Simulation summary

DFT (PBEsol) predicts that a neutral Zn vacancy (next to 3 Se and 1 Te) in Zn3SSeTe (P3m1) (under +0.75% of biaxial strain in the (0001) plane (on the ordered crystal's own axes), 24-atom cell, from the pure elements) (remark: doubtful: it includes the strain energy of another functional's geometry) has a formation energy of 2.68 eV.